Calculated properties

| Compound | Symmetry | System | Theory | Remark | Result |
|---|---|---|---|---|---|
| inverse spinel Zn2SnO4 | P4122 | As_{Zn}, on the 4a site with 6 O neighbours at a mean 2.13 Å | DFT-r2SCAN | - | closest arsenic–oxygen distance, charge state +3 1.83 Å; displacement of As from the lattice site in charge state +3 0.09 Å; closest arsenic–oxygen distance, charge state +1 1.94 Å; displacement of As from the lattice site in charge state +1 0.04 Å |
| a bilayer of H-MoSTe (S-Mo-Te from the bottom) on H-MoSTe (Te-Mo-S from the bottom) in AbA AbA stacking | - | sites lettered from the bottom, anions in capitals | HSE06-D3(BJ) on r2SCAN+rVV10 geometries | not checked against measurements; sensitive to the layer spacing, which this method didn't relax | ΔE_tot w.r.t. AbA BcB stacking 143.20 meV per unit cell |
| rupture of the Ge–H bond in GeH3-H by hydrolysis in aqueous medium with H3PO4 as promoter | - | 3 further explicit waters, etchant at 1 mol/L, direct path with no adduct | LC-ωPBE-D3(BJ)/SMD//B3LYP-D4 | this method missed its lab check; ωB97M-V's barriers for Ge and SiGe are far above those from measured etch rates | Gibbs energy of activation at 25 °C taken as the largest increase from the reactants or any preceding minimum 162.8 kJ/mol; per-bond log10 TST rate (rate in s⁻¹) for 1 M etchant at T = 25 °C -15.7 |
| amorphous In-Ga-O with In:Ga = 2:1 | - | In atom (neighbours O at 2.11, 2.12, 2.16, 2.19, 2.29 and 2.35 Å; nearest metal Ga at 3.05 Å; 2.94 Å from the defect) at interstitial H (charge +1; as a hydroxyl; nearest metals Ga at 2.4 Å, Ga at 2.4 Å, Ga at 2.4 Å, In at 2.8 Å and In at 2.9 Å) | DFT-r2SCAN | such values missed their lab check, which had only other elements; a learned potential made the glass | ¹¹⁵In NQCC (C_Q) -139 MHz; EFG asymmetry parameter η 0.69 |
| Nb on Mo's site beside O on Se's site in free-standing monolayer 2H-MoSe2 | - | - | DFT-HSE06 | a lower bound, as the guest's own compounds aren't counted; not checked against measurements | charge-neutral defect formation energy for molybdenum-rich growth, with niobium from the body-centered cubic metal and oxygen from O2 gas -3.16 eV; charge-neutral defect formation energy for selenium-rich growth, with niobium from the body-centered cubic metal and oxygen from O2 gas -4.31 eV |
| hydroxylated hexagonal La2O3(0001) surface with 10.0 OH/nm² | - | reaction O-AlEt2* + H2O → O-AlEt(OH)* + C2H6 (co-reactant's ligand exchange; following O-H* + AlEt3 → O-AlEt2* + C2H6; the grafted Al is bonded to one O and one OH of the surface), 1.20 nm² cell | ωB97M-V//r2SCAN+rVV10 | not checked against measurements | ΔE_ads before reaction (negative if bound) -0.73 eV; reaction energy from separated reactants to separated products -1.25 eV; ΔE_rxn from the separated reactants to the separated products, at the most favourable site found -1.95 eV; pre-desorption reaction energy, from separated reactants to adsorbed products -1.65 eV; energy needed to release the adsorbed product into the gas phase 0.40 eV |
| the reaction AlH3(N(CH3)3)* → AlH2(N(CH3)3)* + H* on Al-terminated Al3Ta(110) precovered with 5.7 I per nm² | - | 1.4 nm² cell | rev-vdW-DF2 | this method missed its lab check on clean surfaces' barriers; the layer rearranges into a higher form than its reference, and a lower one may exist; any barrier to entering the layer is left out | TS energy vs. gas-phase reactant -1.30 eV |
| uncoated wurtzite-phase ZnO (10-10) | - | ordered monolayer of the alcohol C10H5F17O (R-OH → RO* + H*, R = 1H,1H,2H,2H-perfluorodecyl, H* on a surface anion), 2.98 molecules per nm², 1 per cell | optB88-vdW on rev-vdW-DF2 geometries | not checked against measurements; protons moved, so the layer isn't quite the equation's product | energy change per molecule on reaction of the gas with the uncoated surface (negative if energy is released) -2.52 eV |
| one In atom on free-standing monolayer 1H-MoS2 with one S vacancy in the top face, under 2% biaxial tensile strain | - | - | rev-vdW-DF2 on r2SCAN+rVV10 geometries | the same calculation in r2SCAN+rVV10 missed its lab check; the top is a crossing of two electronic states | ΔE_TS for atom permeation, referenced to the gas-phase atom 3.10 eV; saddle-point energy for permeation through the sheet, relative to an adatom on the pristine sheet 4.67 eV |
| diamond-cubic Ge | - | S_{Ge}-Sn_{Ge} associate, net spin 0 μB at charge +2 and 1 μB at charge +1 | HISS | such values missed their lab check | vertical emission energy for recombination of a conduction band electron with the defect in charge state +2 0.49 eV; vertical optical ionization energy, electron to the conduction band, initial charge state +1 0.57 eV; vertical transition energy for radiative hole capture, initial charge state +1 0.50 eV; vertical photoionization energy for hole emission from charge state +2 0.57 eV |
| amorphous In-Ga oxide (In:Ga = 1:5) | - | Ga atom (neighbours O at 1.84, 1.87, 1.87, 1.87 and 2.25 Å; nearest metal Ga at 2.90 Å; 5.66 Å from the defect) at an O vacancy holding one H (charge 0; as H on metal; the missing O was bonded to 4 Ga; nearest metals Ga at 1.9 Å, Ga at 2.1 Å, Ga at 2.5 Å, Ga at 2.5 Å and Ga at 2.6 Å) | HSE06 on r2SCAN geometries | a learned potential made the glass; it may ionize in a larger cell; this form is never the stable one in HSE06 | N_s↑ − N_s↓ in the atom's PAW sphere 0.006 electrons; l = 1 projected spin population in the atom's PAW augmentation sphere 0.004 electrons; d-projected spin population within the atomic PAW sphere 0.001 electrons |
| 1T-HfS2 | P-3m1 | vanadium (V, which isn't a vacancy) on Hf's site | DFT-HSE06 | less sure for a partly filled d or f shell; this method missed its lab check | acceptor ionization energy (-/0) 0.39 eV; trap depth E_c − E_t (-/0) 1.47 eV |
| alpha-Al2O3 | R-3c | As_{O}, net spin 1 μB at charge +2 and 0 μB at charge +1 | DFT-HSE06 | one charge is never the lowest (negative U); such energies were too low in their lab check | vertical emission energy for recombination of a conduction band electron with the defect in charge state +2 3.63 eV; vertical optical ionization energy, electron to the conduction band, initial charge state +1 6.44 eV; vertical transition energy for radiative hole capture, initial charge state +1 1.67 eV; vertical photoionization energy for hole emission from charge state +2 4.48 eV |
| 3C-SiC (F-43m) with In on 3.7% of the C sites (1.8×10²¹ cm⁻³) | - | periodic array of neutral dopants, at the undoped r2SCAN lattice, no spin-orbit coupling | HSE06 on r2SCAN geometries | not checked against measurements; dopant states pin the Fermi level, so the carrier count is an estimate | theoretical average position of the spin-minority impurity-derived gap band with respect to the valence band top 1.45 eV; theoretical lowest energy of the in-gap impurity band in the minority-spin channel with respect to the valence band edge 1.22 eV; theoretical top of the minority-spin in-gap impurity band relative to the VBM 2.84 eV; percentage occupancy of the spin-down (minority) impurity band in the gap 88 %; fraction of the minority-spin in-gap impurity band localized on In 35 %; contribution of the atoms neighboring In to the minority-spin in-gap impurity band 31 % |
| wurtzite AlN | P63mc | O_{N}-Zr_{Al} associate, charge -1, spin 1/2, about Cs symmetry, nucleus: Al with 4 N at 1.87 to 1.89 Å, 2.95 Å from the atom with the most spin, mean of 2 alike | DD-PBE0 on HSE06 geometries | the sign means little, as η is near 1 | ²⁷Al quadrupolar coupling constant 2.46 MHz |
| CH3OH adsorbed on Si/Ti-terminated C54-TiSi2(131) (axes a < b < c) | - | - | RPBE//rev-vdW-DF2 | the same calculation in rev-vdW-DF2 missed its lab check | adsorption energy E_ads (negative = bound) -0.77 eV; formation energy taking CH4(g), H2O(g) and H2(g) as reference states 0.51 eV |
| orthorhombic Sb2Se3 | - | W_{i} | r2SCAN+rVV10 | - | closest tungsten–selenium distance, charge state -3 2.57 Å |
| NiSi2 | Fm-3m | Mo_{i} | DFT-r2SCAN | - | QTAIM atomic charge q(Mo) 0.14 e; magnetic moment on the Mo atom 0 μB; relaxation volume ΔV_rel 13.7 Å^3; closest Mo-Si contact 2.48 Å; closest Mo-Ni contact 2.76 Å |
| Hf diffusion along the coincidence interface between Cu (111) and the Ta-terminated (0001) face of WC-type TaN | - | matched at 4:3 surface cells, rotated by 30°, TaN strained by -0.6% and -0.6% | DFT-r2SCAN | this method missed its lab check; an idealized interface | substitutional hafnium energy relative to the most stable hafnium state there 0.00 eV; energy of the Hf_Cu–V_Cu pair relative to the most stable Hf state there 0.06 eV; relative energy of the Hf interstitial or interstitialcy, referenced to the most stable Hf state there 0.66 eV |
| Si dangling bond (backed by two C and one N) with added NH2 near the interface of nitrided SiO2 on 4H-SiC(11-20) | - | 0.7 Å into the 4H-SiC from interface 1 | DFT-HSE06 | one site in one model; the site was built around H, so may be tight; a lower structure may be missing; its depth differs with its charge; not checked against measurements | NH2 binding energy (positive = bound) vs. the free radical, charge state 0 before and after 4.47 eV; binding energy (positive if bound) relative to a free NH2 radical (Fermi level at the VBM of 4H-SiC) 3.08 eV; binding energy (positive if bound) relative to a free NH2 radical (Fermi level at mid-gap of 4H-SiC) 4.47 eV; binding energy (positive if bound) relative to a free NH2 radical (Fermi level at the CBM of 4H-SiC) 4.09 eV |
| Cl⁻-mediated splitting of TaO(OH)2-OTaO(OH)2 (Ta2O5 model cluster) at its Ta–O bond under aqueous conditions | - | 3 further explicit waters, etchant at 1 mol/L, a path on which the metal first binds the new group | r2SCAN-D4/SMD//B3LYP-D4 | this method missed its lab check; includes the metal's uptake of water; the metal may hold too few waters; forms with a further bridge, which can be much lower, were left out | G_rel of the product complex (25 °C, reference: infinitely separated reactants) -43.5 kJ/mol |
| PdSi | Pnma | suspended 0.57 nm diameter [010]-oriented nanowire, 6 atoms per repeat, as Pd3Si3 | PBEsol on rescaled r2SCAN geometries | this method missed its lab check on elements' work functions; counted from a Fermi level inside its gap | work function Φ 4.73 eV |
| rock-salt MgO | - | Pd_{Mg}, charge -1, spin 1/2, about D4h symmetry, nucleus: O with 5 Mg at 1.99 to 2.12 Å and 1 Pd at 2.24 Å, 2.24 Å from the atom with the most spin, mean of 4 alike | DFT-HSE06 | - | ¹⁷O A-tensor eigenvalue of smallest magnitude -35.8 MHz; principal component of A(¹⁷O) with the second-largest magnitude -35.8 MHz; ¹⁷O principal hyperfine coupling constant (largest in magnitude) -66.2 MHz; core correction A_1c to the ¹⁷O Fermi-contact hyperfine coupling 7.48 MHz |
| the product complex of the gas-phase ligand exchange WOF4 + Al(CH3)2Cl → WOClF3 + Al(CH3)2F | - | singlet | ωB97X-D3(BJ) (ωB97X-V for some structures) | - | entropy with respect to the infinitely separated reactants (298 K, 1 bar) -181.3 J/(mol K) |
| buckled-dimer Si0.5Ge0.5(100)p(2×2) surface without adsorbates | - | N atom (in C2H6N; bonded to 2 C, and to Si of the surface) of reacted HfCp(NMe2)3 (split into C9H17HfN2 (on Ge) and C2H6N (on Si)), coverage 0.82 per nm² | HSE06 ΔSCF on r2SCAN+rVV10 geometries | its lab check passed, but had no case like this; one random arrangement of the alloy; other products may be lower | N 1s core-level binding energy (CLBE, from the surface's pre-adsorption vacuum level, aligned to one measured peak) 403.00 eV |
| restructured amorphous SiO2 surface bearing free OH groups following uptake of 0.7 HCl per nm² | - | removal of one surface atom as H2O(g), 1.45 nm² cell | RPBE//r2SCAN+rVV10 | not checked against measurements; a rebuilt layer, which a real surface needn't reach; an upper bound; one patch of a glass that a learned potential made | removal energy at the easiest site found, with any ligands taken from the surface 4.40 eV |
| monoclinic ZrO2 | P21/c | C_{O}-C_{O} associate, charge -1, spin 1/2, on the O site with 4 Zr at a mean 2.21 Å and the O site with 3 Zr at a mean 2.09 Å, about C1 symmetry, nucleus: C with 1 C at 1.44 Å and 3 Zr at 2.17 to 2.26 Å, part of the defect and with the most spin | DD-PBE0 on HSE06 geometries | this charge is never the stable one | ¹³C isotropic hyperfine parameter a_iso 17.6 MHz; b(¹³C) (where A∥ = a + 2b) 28.1 MHz; Voronoi spin population of the atom 0.354 electrons |
| vanadium-doped 2H-WSe2 (P63/mmc) at a doping level of 6.7×10²⁰ atoms/cm³ (4.17% W-site substitution) | - | bulk layered crystal, periodic array of neutral dopants, at the undoped r2SCAN+rVV10 lattice, no spin-orbit coupling | LAK on r2SCAN+rVV10 geometries | not checked against measurements; the sampled k-points may miss some valleys | hole Fermi energy (E_v − E_F) with the acceptors replaced by host atoms and their holes compensated by jellium 0.302 eV |
| amorphous In-Ga-Zn oxide (In:Ga:Zn = 2:3:1) | - | In atom (with a share of the trapped electrons; neighbours O at 2.10, 2.13 and 2.16 Å; nearest metal Ga at 2.65 Å; 1.34 Å from the defect) at an O vacancy (charge 0; the missing O was bonded to 1 In and 2 Ga; nearest metals In at 1.3 Å, Ga at 1.8 Å, Ga at 2.4 Å, In at 3.3 Å and Zn at 3.5 Å) | DFT-r2SCAN | such values missed their lab check, which had only other elements; a learned potential made the glass; the sign means little, as η is near 1 | ¹¹⁵In NQCC (C_Q) -283 MHz; EFG asymmetry parameter η 0.98 |
| Mo | Im-3m | decohesion at a (100) layer of bismuth atoms substituting for molybdenum, 2.52 Bi per nm² or 1 per 4 primitive cells of the plane, neutral cell, cut between atomic planes 1.58 Å apart | DFT-r2SCAN | r2SCAN probably overstates the clean faces' magnetism | ideal work of separation (rigid, fully separated) 5.974 J/m^2 |
| fluorinated anatase TiO2(101), with 5.2 terminal F and 5.2 bridging F per nm² | - | O atom (bonded to H and C, and to Ti of the surface; donating an H bond to F) of intact adsorbed acetylacetone (enol), coverage 0.86 per nm² | r2SCAN+rVV10 | a bond of the surface opens | internuclear distance of the oxygen-hydrogen bond 1.00 Å; internuclear distance of the oxygen-carbon bond 1.33 Å; O(adsorbate)-Ti(surface) bond distance 2.35 Å; r(H···F) as hydrogen-bond donor 1.56 Å; vertical offset Δz from the highest non-H atom of the pre-adsorption surface 0.7 Å |
| AuSn | P63/mmc | decohesion between adjacent (0001) planes, NiAs-type structure, cut between atomic planes 1.40 Å apart, with Sn outermost on one side and Au on the other | r2SCAN+rVV10 on r2SCAN geometries | not checked against measurements; the clean faces are a reconstruction, which may need heat to form | relaxed W_sep (1×1 cell, total for the two surfaces) 1.642 J/m^2 |